Simulation summary

r2SCAN gives C substituting for Si in Ti2Si (space group I4/mcm) (1 in 8) a length of lattice vector a of 6.059 Å, a unit-cell edge length c of 4.887 Å, a mean distance between the dopant and its 10 nearest neighbours of 2.480 Å and a change in average atomic volume of -3.060 %.
r2SCAN gives the Al_Co defect (next to 4 Co and 8 Ir) in Ir5Co3 (space group Cmmm) (1-in-12 replacement) a length of lattice vector a of 7.404 Å, a cell parameter along the b axis of 7.590 Å, a unit-cell edge length c of 3.769 Å, a mean distance between the dopant and its 12 nearest neighbours of 2.670 Å and a change in average atomic volume of 0.615 %.
HSE06 predicts that the Ru_Si defect in orthorhombic MgSiN2 (1-in-8 replacement) has a length of lattice vector a of 5.338 Å, a cell parameter along the b axis of 6.482 Å, a unit-cell edge length c of 5.007 Å, a mean distance between the dopant and its 4 nearest neighbours of 1.929 Å and a change in average atomic volume of 2.465 %.
r2SCAN gives the H_O defect (3-fold site) in M-type LuTaO4 (space group C2/c) (12.5% H substitution) a length of lattice vector a of 6.730 Å, a cell parameter along the b axis of 10.77 Å, a unit-cell edge length c of 5.057 Å, an average distance from the dopant atom to the nearest neighboring atom of 1.878 Å and a change in average atomic volume of -0.908 %.
r2SCAN predicts that Sn3Si5Ge8 (space group R3m) has a length of lattice vector a of 4.071 Å and a unit-cell edge length c of 80.14 Å.
r2SCAN predicts that the O_C defect (site 3 of 3) in Zr2Ta3C5 (space group R-3m) (6.67% O substitution) has a length of lattice vector a of 3.227 Å, a unit-cell edge length c of 39.55 Å, a mean distance between the dopant and its 6 nearest neighbours of 2.413 Å and a change in average atomic volume of 0.702 %.
r2SCAN+rVV10 gives the Ni_Zr defect in ZrS3 (space group P21/m) (1-in-8 replacement) a length of lattice vector a of 5.119 Å, a cell parameter along the b axis of 3.627 Å, a unit-cell edge length c of 9.078 Å, a mean distance between the dopant and its 8 nearest neighbours of 2.619 Å and a change in average atomic volume of -0.111 %.
PBEsol gives Ti5MoMn6 (space group Immm) a length of lattice vector a of 4.163 Å, a cell parameter along the b axis of 5.876 Å, a unit-cell edge length c of 12.45 Å, a density ρ of 7.248 g/cm^3, an average nearest-neighbor distance of 2.531 Å and a min. internuclear distance of 2.517 Å.
HSE06 gives the Ge_C defect in CsPbCO3F (space group P-6m2) (1-in-6 replacement) a length of lattice vector a of 5.558 Å and a unit-cell edge length c of 4.972 Å.
r2SCAN gives SrCa2Zn2Si2 (space group R-3m) a length of lattice vector a of 4.202 Å and a unit-cell edge length c of 36.14 Å.
r2SCAN gives Rb2PdCl3I (space group Amm2) a length of lattice vector a of 4.454 Å, a cell parameter along the b axis of 11.21 Å and a unit-cell edge length c of 9.855 Å.
r2SCAN predicts that Sr2Ni3 (space group P-3m1) has a length of lattice vector a of 4.073 Å, a unit-cell edge length c of 8.696 Å, a density ρ of 4.670 g/cm^3, an average nearest-neighbor distance of 2.520 Å and a min. internuclear distance of 2.374 Å.